- In3AlAs4 (space group #215), Ta atom occupying an In lattice site (TaIn), atomically ordered alloy: DD-RSH-CAM zero-phonon line energy E_ZPL for capture of a hole by the defect with charge 0 0.85 eV, structural relaxation energy after a defect of charge 0 captures a hole 0.10 eV, peak emission energy Eem for hole capture at charge 0 (if radiative) 0.74 eV, PL FWHM (300 K, hole capture, initial charge 0) 0.17 eV
- zinc-blende GeSi, Ca atom occupying a Ge lattice site (CaGe): r²SCAN with HSE06 band edges (remark: not converged with the cell's size) zero-phonon line energy E_ZPL for capture of a hole by the defect with charge -2 0.69 eV
- periclase (magnesium oxide), Al in an interstitial position (Al(i)): HSE (remark: a lower state may be missing; a charge may not be stable; this method missed its lab check on levels) zero-phonon line energy E_ZPL for capture of a hole by the defect with charge +2 4.46 eV, structural relaxation energy after a defect of charge +2 captures a hole 2.54 eV, ⟨ħω⟩ (h⁺ capture, initial q = +2) 49 meV, lower-bound estimate of the Huang–Rhys parameter S for hole trapping in charge state +2 51.3, classical barrier for nonradiative hole capture in charge state +2 0.36 eV, peak emission energy Eem for hole capture at charge +2 (if radiative) 1.92 eV
- HZO (space group #65), Co atom occupying a Zr lattice site (CoZr): HSE (remark: this method missed its lab check on levels) E_ZPL (electron capture, initial charge -1) 3.43 eV, relaxation energy for electron capture in charge state -1 1.14 eV, mean energy of the phonons coupled to electron capture by a center of charge -1 72 meV, Huang–Rhys factor (lower bound) for electron capture in the -1 charge state 15.8, classical NMP barrier (e⁻ capture, initial charge state -1) 1.15 eV, emission peak energy for radiative electron capture in charge state -1 2.29 eV
- ceria (CeO2), H in an interstitial position (H(i)): HSE (remark: not checked against measurements) zero-phonon line energy E_ZPL for capture of a hole by the defect with charge 0 2.92 eV, structural relaxation energy after a defect of charge 0 captures a hole 0.82 eV, ⟨ħω⟩ (h⁺ capture, initial q = 0) 63 meV, lower-bound estimate of the Huang–Rhys parameter S for hole trapping in charge state 0 12.9, classical barrier for nonradiative hole capture in charge state 0 1.36 eV, peak emission energy Eem for hole capture at charge 0 (if radiative) 2.11 eV
- Ge4Se3S (space group #2), Zr atom occupying a Ge lattice site (ZrGe), ordered alloy, Wyckoff 2i, site coordination 1 S + 2 Se, d_avg = 2.53 Å: DD-RSH-CAM (remark: a lower state may be missing) E_ZPL (electron capture, initial charge +2) 0.89 eV, relaxation energy for electron capture in charge state +2 0.19 eV, mean energy of the phonons coupled to electron capture by a center of charge +2 22 meV, Huang–Rhys factor (lower bound) for electron capture in the +2 charge state 8.8, classical NMP barrier (e⁻ capture, initial charge state +2) 0.62 eV, emission peak energy for radiative electron capture in charge state +2 0.69 eV
- trigonal Te (space group P3121), interstitial Cr: DD-RSH-CAM (remark: an unsure finite-size correction; a lower state may be missing; a charge may not be stable; this method missed its lab check on levels) E_ZPL (electron capture, initial charge +2) 0.29 eV, relaxation energy for electron capture in charge state +2 0.23 eV, mean energy of the phonons coupled to electron capture by a center of charge +2 7 meV, Huang–Rhys factor (lower bound) for electron capture in the +2 charge state 31.5, classical NMP barrier (e⁻ capture, initial charge state +2) 0.00 eV
- diamond-cubic germanium, Mo in an interstitial position (Mo(i)): DD-RSH-CAM (remark: an unsure finite-size correction; a lower state may be missing; this method missed its lab check on levels) E_ZPL (electron capture, initial charge +1) 0.40 eV, relaxation energy for electron capture in charge state +1 0.08 eV, mean energy of the phonons coupled to electron capture by a center of charge +1 21 meV, Huang–Rhys factor (lower bound) for electron capture in the +1 charge state 3.9, classical NMP barrier (e⁻ capture, initial charge state +1) 0.31 eV, emission peak energy for radiative electron capture in charge state +1 0.32 eV
- wurtzite gallium nitride (space group #186), vanadium atom occupying a Ga lattice site: r²SCAN with HSE06 band edges (remark: this method missed its lab check on levels) E_ZPL (electron capture, initial charge +2) 1.83 eV, relaxation energy for electron capture in charge state +2 0.53 eV, mean energy of the phonons coupled to electron capture by a center of charge +2 85 meV, Huang–Rhys factor (lower bound) for electron capture in the +2 charge state 6.2, classical NMP barrier (e⁻ capture, initial charge state +2) 0.79 eV, FWHM at 300 K of the luminescence from electron capture by a centre of charge +2 0.52 eV
- zinc-blende gallium arsenide (space group #216), Pt atom occupying a Ga lattice site (PtGa): DD-RSH-CAM E_ZPL (electron capture, initial charge 0) 0.83 eV
- carbon (space group #227), Mg on a lattice site (MgC): r²SCAN with HSE06 band edges E_ZPL (electron capture, initial charge 0) 3.05 eV, relaxation energy for electron capture in charge state 0 0.04 eV, FWHM at 300 K of the luminescence from electron capture by a centre of charge 0 0.11 eV
- InAl7N8 (space group Cm), interstitial Mo, an ordered alloy: r²SCAN with HSE06 band edges (remark: a lower state may be missing; an unsure finite-size correction) E_ZPL (electron capture, initial charge +3) 2.66 eV, relaxation energy for electron capture in charge state +3 0.59 eV, mean energy of the phonons coupled to electron capture by a center of charge +3 80 meV, Huang–Rhys factor (lower bound) for electron capture in the +3 charge state 7.4, classical NMP barrier (e⁻ capture, initial charge state +3) 1.82 eV, FWHM at 300 K of the luminescence from electron capture by a centre of charge +3 0.54 eV
- monoclinic HfO2 (space group P21/c), interstitial Ru: DD-RSH-CAM (remark: a lower state may be missing; this method missed its lab check on levels) E_ZPL (electron capture, initial charge +2) 3.41 eV, relaxation energy for electron capture in charge state +2 2.31 eV, mean energy of the phonons coupled to electron capture by a center of charge +2 49 meV, classical NMP barrier (e⁻ capture, initial charge state +2) 0.13 eV, emission peak energy for radiative electron capture in charge state +2 1.10 eV, FWHM at 300 K of the luminescence from electron capture by a centre of charge +2 0.92 eV
- rhombohedral yttrium oxyfluoride, As atom occupying a F lattice site (AsF): r²SCAN with HSE06 band edges zero-phonon line energy E_ZPL for capture of a hole by the defect with charge 0 3.47 eV, structural relaxation energy after a defect of charge 0 captures a hole 1.18 eV, ⟨ħω⟩ (h⁺ capture, initial q = 0) 49 meV, classical barrier for nonradiative hole capture in charge state 0 1.12 eV, PL FWHM (300 K, hole capture, initial charge 0) 0.66 eV
- 4H-silicon carbide (space group #186), Cr atom occupying a C lattice site (CrC), site 2a, first coordination shell 4 × Si, average site–Si distance 1.89 Å: r²SCAN with HSE06 band edges (remark: this method missed its lab check on levels) zero-phonon line energy E_ZPL for capture of a hole by the defect with charge 0 2.14 eV, structural relaxation energy after a defect of charge 0 captures a hole 0.51 eV, ⟨ħω⟩ (h⁺ capture, initial q = 0) 63 meV, lower-bound estimate of the Huang–Rhys parameter S for hole trapping in charge state 0 8.1, classical barrier for nonradiative hole capture in charge state 0 1.29 eV, PL FWHM (300 K, hole capture, initial charge 0) 0.46 eV
- wurtzite BeO (space group P63mc), Ta on Be's site: r²SCAN with HSE06 band edges (remark: an unsure finite-size correction) E_ZPL (electron capture, initial charge +2) 5.09 eV, relaxation energy for electron capture in charge state +2 1.19 eV, mean energy of the phonons coupled to electron capture by a center of charge +2 107 meV, Huang–Rhys factor (lower bound) for electron capture in the +2 charge state 11.1, classical NMP barrier (e⁻ capture, initial charge state +2) 3.20 eV, FWHM at 300 K of the luminescence from electron capture by a centre of charge +2 0.85 eV
- CuAu-ordered GaAlAs2, F atom occupying an As lattice site (FAs), atomically ordered alloy: r²SCAN with HSE06 band edges E_ZPL (electron capture, initial charge +2) 1.06 eV, relaxation energy for electron capture in charge state +2 0.35 eV, mean energy of the phonons coupled to electron capture by a center of charge +2 18 meV, Huang–Rhys factor (lower bound) for electron capture in the +2 charge state 19.3, classical NMP barrier (e⁻ capture, initial charge state +2) 0.37 eV, FWHM at 300 K of the luminescence from electron capture by a centre of charge +2 0.32 eV
- sinoite (disilicon dinitride oxide), Sr atom occupying a Si lattice site (SrSi): HSE E_ZPL (electron capture, initial charge -1) 3.73 eV, relaxation energy for electron capture in charge state -1 1.40 eV, mean energy of the phonons coupled to electron capture by a center of charge -1 87 meV, classical NMP barrier (e⁻ capture, initial charge state -1) 0.97 eV, emission peak energy for radiative electron capture in charge state -1 2.33 eV, FWHM at 300 K of the luminescence from electron capture by a centre of charge -1 0.85 eV
- GeSi3 (space group #115), Co atom occupying a Ge lattice site (CoGe), atomically ordered alloy: r²SCAN with HSE06 band edges (remark: this method missed its lab check on levels) zero-phonon line energy E_ZPL for capture of a hole by the defect with charge -1 0.66 eV, structural relaxation energy after a defect of charge -1 captures a hole 0.13 eV, ⟨ħω⟩ (h⁺ capture, initial q = -1) 30 meV, lower-bound estimate of the Huang–Rhys parameter S for hole trapping in charge state -1 4.4, classical barrier for nonradiative hole capture in charge state -1 0.55 eV, PL FWHM (300 K, hole capture, initial charge -1) 0.20 eV
- α-quartz SiO2 (space group P3221), Sc on Si's site: r²SCAN with HSE06 band edges + a polaron self-interaction correction (remark: this method missed its lab check on levels) E_ZPL (electron capture, initial charge 0) 5.25 eV, relaxation energy for electron capture in charge state 0 1.39 eV, mean energy of the phonons coupled to electron capture by a center of charge 0 82 meV, Huang–Rhys factor (lower bound) for electron capture in the 0 charge state 16.8, classical NMP barrier (e⁻ capture, initial charge state 0) 2.69 eV, FWHM at 300 K of the luminescence from electron capture by a centre of charge 0 0.83 eV
- 2H-MoSe2 (space group P63/mmc), interstitial Ru: HSE (remark: a lower state may be missing; a charge may not be stable; this method missed its lab check on levels) E_ZPL (electron capture, initial charge +1) 0.82 eV, relaxation energy for electron capture in charge state +1 0.09 eV, mean energy of the phonons coupled to electron capture by a center of charge +1 26 meV, Huang–Rhys factor (lower bound) for electron capture in the +1 charge state 3.4, classical NMP barrier (e⁻ capture, initial charge state +1) 1.46 eV, emission peak energy for radiative electron capture in charge state +1 0.73 eV
- Al7BN8 (space group #8), Ta atom occupying a B lattice site (TaB), atomically ordered alloy: r²SCAN with HSE06 band edges zero-phonon line energy E_ZPL for capture of a hole by the defect with charge +1 3.13 eV, structural relaxation energy after a defect of charge +1 captures a hole 0.81 eV, ⟨ħω⟩ (h⁺ capture, initial q = +1) 82 meV, lower-bound estimate of the Huang–Rhys parameter S for hole trapping in charge state +1 9.9, classical barrier for nonradiative hole capture in charge state +1 1.65 eV, PL FWHM (300 K, hole capture, initial charge +1) 0.63 eV
- ferroelectric lithium tantalate, B atom occupying an O lattice site (BO): r²SCAN with HSE06 band edges zero-phonon line energy E_ZPL for capture of a hole by the defect with charge +3 3.29 eV, structural relaxation energy after a defect of charge +3 captures a hole 2.04 eV, ⟨ħω⟩ (h⁺ capture, initial q = +3) 63 meV, classical barrier for nonradiative hole capture in charge state +3 0.19 eV, PL FWHM (300 K, hole capture, initial charge +3) 0.92 eV
- cubic scandium oxide, Mo atom occupying a Sc lattice site (MoSc), site 8a, first coordination shell 6 × O, average site–O distance 2.12 Å: DD-RSH-CAM zero-phonon line energy E_ZPL for capture of a hole by the defect with charge 0 3.83 eV, structural relaxation energy after a defect of charge 0 captures a hole 1.14 eV, ⟨ħω⟩ (h⁺ capture, initial q = 0) 76 meV, lower-bound estimate of the Huang–Rhys parameter S for hole trapping in charge state 0 15.0, classical barrier for nonradiative hole capture in charge state 0 1.59 eV, peak emission energy Eem for hole capture at charge 0 (if radiative) 2.69 eV